Crystal  Space group  Method  Result
C9H17Cl4N3O5Pt  P-1  r2SCAN+rVV10  mean Bader charge (N) -0.67 e; mean Bader charge (H) 0.31 e; mean Bader charge (Pt) 1.17 e; mean Bader charge (C) 0.23 e; mean Bader charge (O) -0.94 e; mean Bader charge (Cl) -0.46 e
K2Cu2HfSe4  C2/m  r2SCAN meta-GGA  hole mass (along b) 0.28 m_e; hole mass (along a) 1.1 m_e; hole mass (normal to the ab plane) 39 m_e
Ge3F8  P2_1/c  r2SCAN+rVV10  bulk over shear modulus 1.69; longitudinal sound speed 3.62 km/s; transverse sound speed 2.08 km/s; mean sound speed 2.31 km/s; Debye temperature 292 K; minimum lattice thermal conductivity 0.78 W/(m K)
MnFeF4  Pnc2  r2SCAN+U  mean Bader charge (Mn) 1.66 e; mean Bader charge (Fe) 1.61 e; mean Bader charge (F) -0.82 e
RuTa2(P2O7)3  P21/c  r2SCAN meta-GGA  mean Bader basin volume (Ru) 13.8 Å³; mean Bader basin volume (Ta) 9.0 Å³; mean Bader basin volume (P) 2.8 Å³; mean Bader basin volume (O) 16.1 Å³
CsBeF3  Pnma  r2SCAN meta-GGA  gap slope with pressure 259 meV/GPa; calculated gap slope with log volume -4.72 eV; calculated least direct gap slope with log volume -5.36 eV; hydrostatic bulk modulus 18.2 GPa
Zr5Bi4  I4/m  r2SCAN+rVV10  field gradient Vzz (Bi) -22.4 ×10²¹ V/m²; field gradient's asymmetry (Bi) 0.50; quadrupole coupling size (Bi) 228 MHz; highest NQR line (Bi) 37.3 MHz
Pa(BH4)3  Fm-3c  HSE06 hybrid DFT  calculated least direct gap 1.03 eV
Rb2YBiSe4  P2/m  r2SCAN+rVV10  hole mass (along a) 0.38 m_e; hole mass (along b) 2.1 m_e; hole mass (normal to the ab plane) 5.3 m_e
manganese sulfite (MnSO3)  P2_1/c  r2SCAN+U  largest spin moment within a sphere 4.26 μB; best other order less best altermagnet -2.2 meV per magnetic atom
Pd3RhTe8  C2/m  r2SCAN+rVV10  interband ε2 (3 eV) 8.4; interband ε2 (5 eV) 3.6
C16H24Mn2N2O10  P-1  r2SCAN+rVV10  mean spins with what they induce (Mn) 5 μB
Cs2ReO2Cl4  I4/mmm  r2SCAN+rVV10  electron effective mass 14.00 electron masses
CaPd9Sb2  P4/mmm  r2SCAN meta-GGA  interband ε2 (0.5 eV) 50; interband ε2 (0.75 eV) 55; interband ε2 (1 eV) 42; interband ε2 (1.25 eV) 40; interband ε2 (1.5 eV) 39; interband ε2 (2 eV) 25
BiMnVO5  P-1  r2SCAN+U  field gradient Vzz (Bi) -72.2 ×10²¹ V/m²; field gradient's asymmetry (Bi) 0.31; quadrupole coupling size (Bi) 737 MHz; highest NQR line (Bi) 122 MHz; field gradient Vzz (Mn) 2.25 ×10²¹ V/m²; field gradient's asymmetry (Mn) 0.22
delafossite cuprous chromite  -  r2SCAN+U  energy above hull 0.0 meV/atom; density 5.62 g/cm³
K3TlBi2S6  C2/m  r2SCAN+rVV10 shifted to the HSE06 gap  refractive index at long wavelengths 2.67; electronic permittivity 7.12; refractive index at 589 nm 3.08; birefringence at long wavelengths 0.237; birefringence at 589 nm 0.488; onset of direct absorption at 1 per μm 2.17 eV
Li4CoSiO6  C2  r2SCAN+U  electron effective mass 14.00 electron masses
ordered Hf0.5Zr0.5O2  Cmmm  r2SCAN meta-GGA  bulk over shear modulus 2.12; longitudinal sound speed 7.02 km/s; transverse sound speed 3.78 km/s; mean sound speed 4.21 km/s; Debye temperature 538 K; minimum lattice thermal conductivity 1.5 W/(m K)
La6CoIn2C  R-3  r2SCAN meta-GGA  states at the Fermi level per eV per atom of its element (La 5d) 0.83; states at the Fermi level per eV per atom of its element (La 4f) 0.083; states at the Fermi level per eV per atom of its element (Co 3d) 0.19; states at the Fermi level per eV per atom of its element (In 5s) 0.009; states at the Fermi level per eV per atom of its element (In 5p) 0.31; states at the Fermi level per eV per atom of its element (C 2p) 0.15
Y6PdAg5  Cmmm  r2SCAN meta-GGA  mean Bader basin volume (Y) 16.9 Å³; mean Bader basin volume (Pd) 30.8 Å³; mean Bader basin volume (Ag) 29.7 Å³
Ba2RhPd3As4  P-4m2  r2SCAN meta-GGA  absorption of a small sphere in water (400 to 700 nm) 26 μm²/μm³; absorption of a small sphere in water (700 to 1350 nm) 7.4 μm²/μm³
Zr2TaPd  P4/mmm  r2SCAN meta-GGA  quadrupole coupling size (Ta) 2251 MHz; highest NQR line (Ta) 482 MHz; field gradient Vzz (Pd) -9.64 ×10²¹ V/m²; field gradient's asymmetry (Pd) 0.00; quadrupole coupling size (Pd) 154 MHz; highest NQR line (Pd) 46.1 MHz
Hf2VS4  C2/m  r2SCAN meta-GGA  quadrupole coupling size (V) 2.26 MHz; highest NQR line (V) 0.442 MHz
TbZnSn  P6_3/mmc  r2SCAN meta-GGA  field gradient Vzz (Zn) 1.37 ×10²¹ V/m²; field gradient's asymmetry (Zn) 0.00; quadrupole coupling size (Zn) 4.03 MHz; highest NQR line (Zn) 1.21 MHz; field gradient Vzz (Sn) -4.38 ×10²¹ V/m²; field gradient's asymmetry (Sn) 0.00
CuHgPu2O8  Pm  r2SCAN meta-GGA  magnetic moment 0.00 μB per atom
TaNi6Sn  P4/mmm  r2SCAN meta-GGA  reflectance (450 nm) 54 %; reflectance (550 nm) 60 %; reflectance (633 nm) 61 %; reflectance (650 nm) 62 %
La2PdGa2  C2/m  r2SCAN meta-GGA  bulk modulus 69 GPa
Sc3ZnGa3Ge2  P-62m  r2SCAN meta-GGA  electrons per atom (filled shells, Ga 4p) 2.5; band centre from the Fermi level (filled shells, Ga 4p) -4.05 eV; electrons per atom (filled shells, Ge 4s) 1.3; band centre from the Fermi level (filled shells, Ge 4s) -9.30 eV; electrons per atom (filled shells, Ge 4p) 3.1; band centre from the Fermi level (filled shells, Ge 4p) -3.48 eV
La2Ir5P2  P4/mmm  r2SCAN meta-GGA  mean Bader charge (La) 1.59 e; mean Bader charge (Ir) -0.58 e; mean Bader charge (P) -0.15 e
TiMo3Ga2C2  P3m1  r2SCAN meta-GGA  states at the Fermi level 0.42 per eV per atom
Ba3IrO7  P4/mbm  r2SCAN meta-GGA  site moments (Ir) 0.43 μB